At the HSE06 level, langasite-type TaGa3Ba3Si2O14 (carriers: holes) shows a minimum effective mass of holes over all directions at the HSE06 level of 2.02 mₑ, a largest principal hole effective mass (HSE06) of 15.41 mₑ, an assured DOS mass md* for holes from HSE06 of 5.60 mₑ, a valence band complexity factor Nv*K* from HSE06 of 1.9, an assured hole complexity factor calculated with the HSE06 hybrid functional of 1.9 and a HSE06 minimum direct VB1–VB2 splitting near the VBM of 0.03 eV.
At the r2SCAN level, BaSi6N8 (space group Imm2) shows a fully quasi-harmonic mean linear thermal expansivity at T = 300 K computed with r2SCAN of 3.2 ×10⁻⁶ K⁻¹ and an absolute ratio of negative- to positive-Grüneisen mode contributions to thermal expansion at 300 K, calculated with r²SCAN of 2 %.
According to ensemble Monte Carlo (on r²SCAN's valleys corrected by HSE06), CdAsP (space group I212121) has a transient electron drift velocity averaged over the initial 50 nm at 100 kV/cm of 2.51 10⁷ cm/s and an electron vd (100 kV/cm) of 0.50 10⁷ cm/s.
According to r2SCAN, TbCrO4 (space group I41/amd) has a density of 5.73 g/cm^3 and an E_hull (compound itself excluded from the hull) of -19 meV atom⁻¹.
According to r2SCAN, trirutile Ta2ZnO6(100) has a surface energy γ of 1.10 J/m2.
According to r²SCANh, AlInZnO4 (space group Cmcm) has an atomic volume of 11.4 Å3/atom.
According to r2SCAN, ScSi2 (space group Cmcm) has an E_f of -0.51 eV atom⁻¹.
At the r2SCAN level, Bi3Ba7O2(103) (space group I4/mmm) shows a WF of 2.09 eV.
At the r²SCAN+rVV10 level, Y2GeO2 (space group I4/mmm) shows a smallest principal plasma frequency ħω_p of 0.85 eV, a principal plasma energy ratio ħω_p,mid/ħω_p,max of 1, an integrated solar absorptance A_sol of an optically flat surface of 44 %, a luminous transmittance in daylight (10 nm film) of 96 %, a plasmonic figure of merit −ε′/ε″ at 633 nm of 1.42 and a reflectance (633 nm) of 66 %.
According to r2SCAN, Sn2MnO6(110) (space group P4_2/mnm) has a surface energy γ of 1.21 J/m2.
According to r2SCAN, h-InTbO3 has an a-axis lattice thermal conductivity at 300 K (r2SCAN, phonon BTE) of 12.36 W m⁻¹ K⁻¹, a κph(300 K) parallel to b from the Peierls–Boltzmann equation at the r²SCAN level of 12.36 W m⁻¹ K⁻¹, a phonon thermal conductivity along the c axis at 300 K from r2SCAN Boltzmann transport calculations of 14.29 W m⁻¹ K⁻¹, a MFP below which phonons contribute 50% of κ_lat at 300 K (r²SCAN, BTE) of 147.6 nm, an average lattice thermal conductivity κL at 300 K without isotope scattering (Boltzmann transport equation, r2SCAN) of 13.01 W m⁻¹ K⁻¹ and a fractional four-phonon contribution to the inverse lifetime of heat-carrying phonons at 300 K from Boltzmann transport theory at the r2SCAN level of 3.5 %.
At the HSEsol level, GaLaTe2 (space group Cmcm) shows an E_f of -1.23 eV atom⁻¹.
At the r2SCAN level, GaLaBaO4(010) (space group Cmc2_1) shows a surface energy γ of 0.61 J/m2.
According to phonons alone in r²SCAN, at 300 K, AlRh2Ca2 (space group C2/c) (spin-orbit: if heavy) has a phonon-limited electrical resistivity at 300 K of 22.22 uOhm cm and an electron mean free path at 300 K of 10.2 nm.
According to the Boltzmann equation for a metal (on r²SCAN's electron-phonon coupling, with PBEsol's spin-orbit correction), HfScN2 (space group R-3m) has an electron MFP at 300 K (r²SCAN, incl. SOC correction if any) of 9.7 nm, a resistivity due to phonon scattering at 300 K, calculated with the r2SCAN functional and any correction for spin-orbit interaction of 11.17 uOhm cm, a r2SCAN resistivity of a square wire of width 8 nm at 300 K, including any spin-orbit correction of 25.1 uOhm cm, a τ_Drude (300 K, r2SCAN, SOC-corrected where applicable) of 9.6 fs, a maximum-to-minimum directional resistivity ratio from r2SCAN with any spin-orbit coupling correction of 1.01 and a phonon-limited resistivity at 300 K along the most conductive direction (r2SCAN, with any spin-orbit correction) of 11.06 uOhm cm.
At the phonons alone in r²SCAN, at 300 K level, RhZn (space group Pm-3m) (spin-orbit: if heavy) shows a phonon-limited electrical resistivity at 300 K of 4.70 uOhm cm and an electron MFP at 300 K (r²SCAN, incl. SOC correction if any) of 17.2 nm.